Computed values

NbBr5/Si-terminated NbSi2(10-12) with an Br precoverage of 6.5 nm⁻², cell cross-section 1.53 nm^2; rev-vdW-DF2 (remark: this method missed its lab check on clean surfaces; the surface itself rearranges; an adsorbed state may be short-lived; it may split as it lands; it binds differently on the clean surface); change in E_ads with respect to the pristine surface (positive = less strongly bound) 2.34 eV
Ni(iPr-amd)2 adsorbed on Ni/Si-terminated NiSi(111) precovered with 3.9 I per nm², 1.54 nm² cell, iPr-amd: N,N'-diisopropylacetamidinate; r2SCAN+rVV10//rev-vdW-DF2 (remark: the same calculation in rev-vdW-DF2 missed its lab check on clean surfaces; the clean surface was searched harder than the layer; it binds differently on the clean surface); change in E_ads with respect to the pristine surface (positive = less strongly bound) 2.31 eV
SiH2I2 adsorbed on Si-terminated CoSi2(111) precovered with 3.4 (EtCp) per nm², 1.49 nm² cell; rev-vdW-DF2 (remark: this method missed its lab check on clean surfaces; the layer has a lower arrangement that the search missed; the clean surface's cell may differ in width); change in E_ads with respect to the pristine surface (positive = less strongly bound) 0.05 eV
atomic H adsorbed on Ru(10-15) precovered with 1.2 chd per nm², 1.69 nm² cell, chd: 1,3-cyclohexadiene; rev-vdW-DF2 (remark: this method missed its lab check on clean surfaces; the clean surface's cell may differ in width); change in E_ads with respect to the pristine surface (positive = less strongly bound) 0.01 eV
Si2H6/Si-terminated Mo3Si(110) with an F precoverage of 17.7 nm⁻², cell cross-section 1.35 nm^2; r2SCAN+rVV10//rev-vdW-DF2 (remark: the same calculation in rev-vdW-DF2 missed its lab check on clean surfaces; the surface itself rearranges; it may split as it lands; an adsorbate has partly split; it binds differently on the clean surface); change in E_ads with respect to the pristine surface (positive = less strongly bound) 1.59 eV
H2O adsorbate on Rh(211) precovered with ethylcyclopentadienyl at an areal density of 1.7 nm⁻², cell cross-section 1.78 nm^2; RPBE//rev-vdW-DF2 (remark: the same calculation in rev-vdW-DF2 missed its lab check on clean surfaces; the clean surface's cell may differ in width); change in E_ads with respect to the pristine surface (positive = less strongly bound) 0.09 eV
NO adsorbed on Mo(110) precovered with 1.1 PhMe per nm², cell cross-section 1.75 nm^2; RPBE//rev-vdW-DF2 (remark: the same calculation in rev-vdW-DF2 missed its lab check on clean surfaces; the clean surface's cell may differ in width); change in E_ads with respect to the pristine surface (positive = less strongly bound) 0.00 eV
IrCl(CO)3 adsorbed on Si-terminated IrSi(011) (axes b < a < c) precovered with 7.6 CH3 per nm², 1.57 nm² cell; r2SCAN+rVV10//rev-vdW-DF2 (remark: the same calculation in rev-vdW-DF2 missed its lab check on clean surfaces; an adsorbed state may be short-lived; it may split as it lands; it binds differently on the clean surface); change in E_ads with respect to the pristine surface (positive = less strongly bound) 2.86 eV